Calculated properties

Compound	System	Theory	Remark	⁷¹Ga quadrupole coupling constant (C_Q) [MHz]
a-InGaZnO4 (cooling rate 270 K/ps)	Ga atom (bonded to 5 O; 3.54 Å from the defect) at interstitial H (charge +1; as a hydroxyl; nearest metals Ga at 2.3 Å, Ga at 2.5 Å, In at 3.2 Å, Ga at 3.4 Å and In at 3.5 Å)	HSE06 on r2SCAN geometries	such values missed their lab check; a learned potential made the glass; includes a lasting rearrangement of the glass	19.3